First-principles data

bare rutile TiO2(110), ordered monolayer of the thiol C8H18S (R-SH → RS* + H*, R = octyl, H* on a surface anion), 2.61 molecules per square nanometre, with 1 in the computational cell by BEEF-vdW on rev-vdW-DF2 geometries (remark: not checked against measurements; sensitive to the slab's thickness) -> reaction energy per molecule relative to the uncoated surface and gas-phase molecules (negative = favorable) -0.86 eV
polar orthorhombic (Pca21) Hf0.5Zr0.5O2 with N on 3.12% of the anion sites and compensating vacancies on 1.56% of the O sites, fully relaxed, one Hf16Zr16O61N2 SQS, uniform shift-across (SA) switching path through Pbcm, O passing through the cation planes by PBEsol (remark: not checked against measurements) -> barrier height for polarization switching 162.3 meV per formula unit, total energy change on polarization reversal with the dopant configuration frozen 16.5 meV per formula unit, ½ΔP on switching, c-axis component 66.9 μC/cm²
TiN [Fm-3m], interstitial Ar, most stable site, Ar takes a site of N and pushes that atom out, Ar next to 6 N and 6 Ti, host N displaced off the lattice sites by r2SCAN -> partial charge on argon from Bader analysis -0.20 e, argon atomic volume V from Bader partitioning 13.5 Å³
bare Si(001)-2×1 surface, reaction PCl3(g) → PCl2* + Cl* (dissociative adsorption; the two halves go to opposite ends of two neighbouring dimers) at whichever two nearby dimer atoms give the lowest path (bare Si and bare Si), cell cross-section 2.36 nm² parallel to the surface by HSE06-D3(BJ)//r2SCAN+rVV10 (remark: r2SCAN+rVV10 missed its lab check on barriers) -> activation energy from the adsorbed state 0.55 eV, transition-state energy relative to the separated reactants -0.63 eV, reverse reaction barrier 2.41 eV
ZnO (space group P63mc) with 2.08% Si occupancy of the Zn sites (8.8×10²⁰ Si atoms per cm³), neutral dopants in a periodic supercell, undoped r2SCAN lattice parameters, without SOC by r2SCAN (remark: not checked against measurements) -> doped-to-undoped band velocity ratio at the Fermi surface, corrected for supercell band folding 0.99, unfolded-band spectral weight at kF 97 %, silicon admixture in the band at the Fermi energy 0.5 %, band weight on replaced host atom (undoped, at FS) 0.9 %
surface reaction Al(N(CH3)2)(Me-amd)(ads) → Al(Me-amd)(ads) + N(CH3)2(ads) on RhAl(110) (Al/Rh termination), Me-amd: N,N'-dimethylacetamidinate by rev-vdW-DF2 (remark: this method puts whole depositions too far uphill) -> reaction energy with each species adsorbed separately 0.42 eV
a-In–Ga–Zn–O with cation ratio In:Ga:Zn = 1:1:4, Zn atom (bonded to 4 O; 3.87 Å from the defect) at an O vacancy holding two H (charge 0; as two H on metals; the missing O was bonded to 4 Zn; nearest metals Zn at 1.9 Å, Zn at 2.0 Å, Zn at 2.1 Å, Zn at 2.1 Å and Zn at 3.7 Å) by LAK on r2SCAN geometries (remark: such values missed their lab check; a learned potential made the glass; includes a lasting rearrangement of the glass) -> ⁶⁷Zn quadrupolar coupling constant C_Q 34.6 MHz
bare Cu(111), TaCl5 adsorbed, 0.88 nm² cell by optB88-vdW//r2SCAN+rVV10 (remark: not checked against measurements) -> energy of molecular adsorption, with negative values meaning bound -1.00 eV
gas-phase dissociative ionization e⁻ + MnCp → Mn + Cp⁺ + 2 e⁻ by ωB97M-V//ωB97X-D3(BJ) (remark: not checked against measurements; unsure, as CCSD(T) disagrees) -> thermodynamic threshold energy at 0 K 10.50 eV
Co(0001) (clean surface), reaction Mo(NMe2)4 → Mo(NMe2)3* + NMe2* (Mo(NMe2)4 = tetrakis(dimethylamido)molybdenum), cell footprint 0.84 nm² by rev-vdW-DF2//r2SCAN+rVV10 (remark: not checked against measurements) -> reaction energy from the separated reactants to the adsorbed products -2.57 eV
a-In–Ga–Zn–O with cation ratio In:Ga:Zn = 2:3:1, Ga atom (bonded to 4 O; 3.76 Å from the defect) at interstitial H (charge -1; as H on metal; nearest metals Ga at 1.6 Å, In at 2.2 Å, Ga at 3.0 Å, Zn at 3.0 Å and Ga at 3.3 Å) by r2SCAN (remark: not checked against measurements; a learned potential made the glass; usually not the lowest form at this charge; includes a lasting rearrangement of the glass; without the cell's charged background, about 0.2 eV higher per unit of positive charge; with the core hole its sign may differ) -> initial-state ΔBE(Ga 1s) vs. the Ga mean in the defect-free film -0.14 eV, Ga 1s BE shift (initial state only, same atom, defective minus pristine) 0.04 eV
hydroxylated m-HfO2(001) surface at a bridging OH coverage of 7.6 nm⁻², band of the umbrella of CH3 bonded to Si (3 modes per cell) at the reacting site after the step O-H* + SiMe3(NMe2) → O-SiMe3* + HNMe2, cell covering 1.1 square nanometres by PBEsol (remark: such values missed their lab check in r2SCAN+rVV10; the product may have lower forms) -> intensity-weighted centroid of the harmonic frequencies 1199 cm⁻¹